[RPBE on rescaled PBEsol geometries] titanium (P63/mmc), kink in the close-packed ledges of alternating A and B character on the (0001) surface plane, unreconstructed, from the vicinal (-1 3 -2 18) surface with kinks 7.2 Å apart and terraces 9.0 Å wide, mean of the A and B steps (remark: the same calculation in r2SCAN+rVV10 missed its lab check; not converged with the slab's thickness or the k-mesh): energy cost of forming a single kink = 96 meV, average distance between independent, thermally generated kinks as estimated at 25 °C = 6.4 nm, average distance between independent, thermally generated kinks as estimated at 200 °C = 1.8 nm, average distance between independent, thermally generated kinks as estimated at 400 °C = 1.0 nm
[RPBE on rescaled PBEsol geometries] Mo (Im-3m), kink in the step along [-111] on the (211) surface, unreconstructed, from the vicinal (15 5 8) and (15 7 10) surfaces with kinks 8.1 Å apart and terraces 10.6 and 11.6 Å wide, mean of its two sorts of kink (remark: the same calculation in r2SCAN+rVV10 missed its lab check; not converged with the slab's thickness or the k-mesh): energy cost of forming a single kink = 248 meV, average distance between independent, thermally generated kinks as estimated at 25 °C = 2100 nm, average distance between independent, thermally generated kinks as estimated at 200 °C = 59 nm, average distance between independent, thermally generated kinks as estimated at 400 °C = 10 nm
[DFT (PBEsol)] titanium nitride (Fm-3m), kink in a step parallel to the [010] direction on the (100) facet, unreconstructed, from the vicinal (13 -1 3) surface with kinks 6.3 Å apart and terraces 9.1 Å wide, the sort of kink that has 0.5 more N atoms than the crystal and its terraces would have (remark: not checked against measurements): formation energy of a kink at the midpoint of the elemental chemical-potential limits = 385 meV